Computed values

α-cristobalite SiO2(101) with 4.9 single silanols per nm², then modified (added HCl: 0.6 per nm²), recoil ejection of SiCl from the surface, kick along the outward normal to the group SiCl as a whole, which has 3 Si-O bonds to the surface and whose Si lies 3.51 Å below the highest atom, 1.63 nm² cell at 0 K by r2SCAN+rVV10 on r2SCAN geometries (remark: not checked against measurements) -> energy required to fully detach neutral SiCl without re-optimisation of either fragment 16.14 eV
surface obtained by adding 1.1 Br atoms per nm² to bare Al(110), recoil ejection of Br from the surface, outermost Br atom with 1 Br-Al bond to the surface, recoil along the outward surface normal, 0.90 nm² cell, 0 K by r2SCAN+rVV10 on r2SCAN geometries (remark: the same calculation in r2SCAN missed its lab check on differences between elements' cohesive energies) -> E_removal (neutral Br to infinite separation, unrelaxed) 3.47 eV